Formula & System & Method & Remark & Result \\
\hline
amorphous SiO2 with 4.1 Si-CH3 per nm² & etch step (*O)2Si(CH3)2 + HCl(g) → (*O)SiCl(CH3)2 + *OH (HCl breaking the Si-O back bond), at the Si that starts bonded to O at 1.64, O at 1.65, C at 1.84 and C at 1.85 Å, whose 1.65 Å bond breaks, 1.45 nm² cell & transition-state theory on HSE06-D3(BJ)//r²SCAN+rVV10 & r2SCAN+rVV10 missed its lab check on barriers; may include the release of crowding strain; one patch of a glass that a learned potential made; one site of one small amorphous model & log10 reaction rate (s⁻¹ per free site, from gas, 1 Torr, 25 °C) -17.6; log10 reaction rate (s⁻¹ per free site, from gas, 1 Torr, 250 °C) -9.0; log10 reaction rate (s⁻¹ per free site, from gas, 1 Torr, 600 °C) -4.4; log base 10 of the per-second reaction rate constant of the adsorbed species at 25 °C -13.5; log base 10 of the per-second reaction rate constant of the adsorbed species at 250 °C -2.8; log base 10 of the per-second reaction rate constant of the adsorbed species at 600 °C 2.8 \\
m-HfO2(001), clean surface & etch step NF3(g) → F (on 2 Hf) + NF2 (on 1 Hf) (NF3 breaking its N-F bond), 1.06 nm² cell & transition-state theory on HSE06-D3(BJ)//r²SCAN+rVV10 & not checked against measurements; the surface is metastable, as it has a lower form & log10 of the rate per empty site in s⁻¹ for gas-phase reactant at 1 Torr crossing the barrier at 25 °C -2.3; log10 of the rate per empty site in s⁻¹ for gas-phase reactant at 1 Torr crossing the barrier at 250 °C -0.4; log10 of the rate per empty site in s⁻¹ for gas-phase reactant at 1 Torr crossing the barrier at 600 °C 0.8; log10 of the kinetic constant in s⁻¹ for the adsorbed molecule passing over the barrier at 25 °C 5.7; log10 of the kinetic constant in s⁻¹ for the adsorbed molecule passing over the barrier at 250 °C 8.8 \\